* CoCO3 [No. 62]: r²SCAN+U energy above hull 34 meV/atom, density 4.08 g/cm³ [measured: CoCO3 (R-3c): density = 4.13 g/cm³ (288 to 298 K)]
* Y4PtGe8 [No. 25]: r²SCAN mean Bader basin volume (Y) 15.7 Å³, mean Bader basin volume (Pt) 23.1 Å³, mean Bader basin volume (Ge) 23.2 Å³
* Rb3CeBi3S8 [No. 166]: r²SCAN+rVV10 field gradient Vzz (Bi) -4.57 ×10²¹ V/m², field gradient's asymmetry (Bi) 0.93, quadrupole coupling size (Bi) 46.6 MHz, highest NQR line (Bi) 7.20 MHz
* Ba4RhCuZn2 [No. 187]: r²SCAN+rVV10 permittivity at 633 nm (ε1) -5.0, permittivity at 633 nm (ε2) 11
* Rb3Li2ZnF9 [P-3m1]: r²SCAN plasma frequency 0.61 eV, rms Fermi velocity 0.64 ×10⁵ m/s, resistivity times mean free path 93.4 ×10⁻¹⁶ Ω m², lowest plasma frequency 0.52 eV, highest plasma frequency 0.65 eV, resistivity times mean free path along best axis 82.1 ×10⁻¹⁶ Ω m²
* Sc4RuIr3 [No. 139]: r²SCAN permittivity at 633 nm (ε1) -8.1, permittivity at 633 nm (ε2) 13
* Rb2Ir3NbO12 [C2]: r²SCAN field gradient Vzz (Rb) 0.64 ×10²¹ V/m², field gradient's asymmetry (Rb) 0.23, quadrupole coupling size (Rb) 2.08 MHz, highest NQR line (Rb) 1.05 MHz, field gradient Vzz (Nb) -4.12 ×10²¹ V/m², field gradient's asymmetry (Nb) 0.44
* Ca2CrTa2O8 [No. 2]: r²SCAN+U bulk over shear modulus 2.31, longitudinal sound speed 4.92 km/s, transverse sound speed 2.58 km/s, mean sound speed 2.88 km/s, Debye temperature 368 K, minimum lattice thermal conductivity 1.0 W/(m K)
* Au4GeBi5 [C2/m]: r²SCAN+rVV10 reflectance (450 nm) 66 %, reflectance (550 nm) 71 %, reflectance (633 nm) 74 %, reflectance (650 nm) 74 %
* Zr3Au2Al [No. 123]: r²SCAN interband ε2 (3 eV) 12, interband ε2 (5 eV) 8.5
* Nb2InB [No. 194]: r²SCAN electrons per atom (filled shells, B 2p) 2.4, band centre from the Fermi level (filled shells, B 2p) -2.90 eV
* CoPaO4 [P4/nbm]: r²SCAN+U shifted to the HSE06 gap onset of direct absorption at 1 per μm 2.97 eV, computed onset above band gap 0.11 eV, onset of direct absorption at 10 per μm 3.33 eV, direct absorption at 589 nm 0.00 per μm, efficiency of an ideal solar cell 0.5 μm thick by direct absorption 5.0 %